DFT-PBE run on halite (common salt) finished: formation energy = -1.9 eV per atom; vs measured: formation enthalpy -411 kJ/mol, or -2.13 eV/atom (298 K, bomb calorimetry)
DFT-PBEsol run on Li₂F (No. 164) finished: formation energy = -1.9 eV per atom
DFT-r2SCAN run on LaHO₂ (No. 11) finished: formation energy = -2.8 eV per atom
DFT-PBE run on ScCdInC2 (P-4m2) finished: formation energy = 0.7 eV per atom
DFT-r2SCAN run on ordered Sn₀.₅Si₀.₅O₂ (No. 216) (remark: doubtful: it includes the strain energy of another functional's geometry) finished: formation energy = -2.1 eV per atom
PET-OMAD-S (machine-learned potential) run on TiNbRu2Al4 (P-4m2) (remark: doubtful: it relaxed to a cell whose proportions differ from the given one's by over 8%) finished: formation energy = -0.4 eV per atom
PET-OMat-S (machine-learned potential) run on ZrSnSe₂S₂ (No. 35), superlattice, 2/2 stacking finished: formation energy = -0.7 eV per atom
PET-OMat-S (machine-learned potential) run on ordered AlP₀.₅Sb₀.₅ (No. 160) finished: formation energy = -0.3 eV per atom